Simulation summary

[HSE] Zr2SiN3Cl3 in #157: calculated direct gap Eg^dir = 3.09 eV
[r²SCAN] YbOCl in #166: calculated direct gap Eg^dir = 0.62 eV